We ran HSE06 on the neutral point defect Vac_Ba in rhombohedral Ba-Sr-Zn compound BaSrZn2 (space group R3m, rhombohedral) (periodic cell with 28 atoms) and found that its electronic density of states near the Fermi level (within about 0.4 eV) is 0.772 states/eV per atom.

When tetragonal Zr-Ga-Al compound Zr4GaAl (space group P4/mcc, tetragonal) is calculated with r2SCAN, the electronic density of states near the Fermi level (within about 0.4 eV) is 1.055 states/eV per atom.

When orthorhombic Ta-Ti-Co-Ru compound TaTiCo5Ru (space group Pmm2, orthorhombic) is calculated with r2SCAN, the electronic density of states near the Fermi level (within about 0.4 eV) is 1.233 states/eV per atom.

We ran r2SCAN on tetragonal V-Mo-Fe compound V5MoFe2 (space group I4/mmm, tetragonal) and found that its electronic density of states near the Fermi level (within about 0.4 eV) is 0.660 states/eV per atom.